compound, space group, system, theory, heat of formation [eV/atom]
Zr3Hf2N4, P-3m1, -, r2SCAN, -1.7
Nd2O2(O2), C2/m, -, HSE06, -2.9
MoTi5N6, C2/m, -, r2SCAN, -1.7
MgHg3N4, P-43m, no spin, r2SCAN+rVV10, 1.1